Computed values

C14H12Ag2F6N4S4 (space group No. 2) was studied in r2SCAN+rVV10, where its electron band mass equals 2.22 mₑ. NbCoSi (space group F-43m) was studied in DFT (PBEsol), where its electron band mass equals 0.21 mₑ. Within GLLB-SC, KAg3ZrSe2S2 (space group No. 35) is found to have an electron band mass of 0.31 mₑ. C14H8S2 (space group No. 14) (at a pressure of 8 GPa) was studied in rVV10 (remark: doubtful: the cell isn't fully relaxed), where its electron band mass equals 1.15 mₑ. MgHfPb2O6 (space group F-43m) was studied in r2SCAN meta-GGA, where its electron band mass equals 0.41 mₑ. BiPSe3 (space group No. 11) (at the lattice parameters of BiAsSe3) was studied in DFT (PBEsol) (remark: doubtful: the gap is so narrow that the bands may be inverted), where its electron band mass equals 0.15 mₑ. ordered KI1.5Br0.5 (space group No. 12) was studied in r2SCAN meta-GGA, where its electron band mass equals 0.83 mₑ. vacancy-ordered double perovskite cesium hexachloroplatinate (+1.6% [110] uniaxial strain, lateral dimensions fixed) was studied in HSE06 hybrid DFT (remark: doubtful), where its electron band mass equals 0.82 mₑ.